First-principles data

With DFT-r2SCAN, we obtain for Hf₃Ru₂Pd (space group No. 123) a DOS within ~0.2 eV of E_F of 0.565 states/eV per atom.
Calculations on Sc₂Sb(101) surface (space group No. 129) (film thickness 11.0 Å) with HISS+SOC yield a DOS within ~0.2 eV of E_F of 0.648 states/eV per atom.
Calculations on Zr₂TaSi₂(100) surface (space group No. 127) (film thickness 13.7 Å) with DFT-PBEsol yield a DOS within ~0.2 eV of E_F of 0.792 states/eV per atom.
With TASK, we obtain for CrPd₂Au₆ (space group No. 12) (remark: not the ground state) a DOS within ~0.2 eV of E_F of 0.320 states/eV per atom, a spin polarization near the Fermi level of 18.28 % and a maximum site-projected spin moment of 4.024 μ_B.
Calculations on Fe₂Al(0001) surface (space group No. 164) (film thickness 7.6 Å) with DFT-PBEsol yield a DOS within ~0.2 eV of E_F of 0.818 states/eV per atom, a spin polarization near the Fermi level of -31.72 %, a maximum site-projected spin moment of 2.338 μ_B, a magnetocrystalline anisotropy per atom (positive favours an easy axis over an easy plane) of -0.041 meV atom⁻¹, a magnetocrystalline anisotropy energy per unit film area (positive for an easy axis) of -0.423 mJ/m² and a μ_orb of the most magnetic element of 0.055 μ_B.
Calculations on the (110) surface of BeCu (space group Pm-3m) (15.1 Å film) with r2SCAN+D4 yield a DOS within ~0.2 eV of E_F of 0.281 states/eV per atom.
Calculations on Mg4NbPd5 (space group P4/mmm) with DFT-PBEsol yield a DOS within ~0.2 eV of E_F of 0.392 states/eV per atom.
With r2SCAN+D3(BJ)-ATM, we obtain for a (110)-oriented surface of lanthanum monoxide (LaO) (space group No. 217) (film thickness 10.5 Å) a DOS within ~0.2 eV of E_F of 0.661 states/eV per atom.
With r2SCAN+D3(BJ), we obtain for CaAg₂ZnF₈(010) surface (space group No. 12) (film thickness 3.4 Å) a DOS within ~0.2 eV of E_F of 0.667 states/eV per atom.
Calculations on Y₂NiAl₄Si₂(001) surface (space group No. 139) (film thickness 9.5 Å) with DFT (LDA) yield a DOS within ~0.2 eV of E_F of 0.692 states/eV per atom.
With r2SCAN+SOC, we obtain for Rh₂In₃(0001) surface (space group No. 164) (film thickness 10.9 Å) a DOS within ~0.2 eV of E_F of 0.517 states/eV per atom.
With DFT-r2SCAN, we obtain for a (001)-oriented surface of trinickel aluminide (Ni₃Al) (space group No. 59) (film thickness 8.6 Å) a DOS within ~0.2 eV of E_F of 1.216 states/eV per atom.
With DFT-r2SCAN, we obtain for V₅Al₂(100) surface (space group No. 12) (film thickness 4.6 Å) a DOS within ~0.2 eV of E_F of 1.109 states/eV per atom.
Calculations on ordered Ta₀.₅Nb₁.₅C(100) surface (space group No. 31) (film thickness 4.6 Å) with DFT-PBEsol yield a DOS within ~0.2 eV of E_F of 0.593 states/eV per atom.
With r2SCAN+SOC, we obtain for Sc₆PtSe₂(10-10) surface (space group No. 189) (film thickness 6.5 Å) a DOS within ~0.2 eV of E_F of 1.204 states/eV per atom.
Calculations on TaSn₂(0001) surface (space group No. 180) (film thickness 12.3 Å) with optPBE-vdW yield a DOS within ~0.2 eV of E_F of 0.900 states/eV per atom.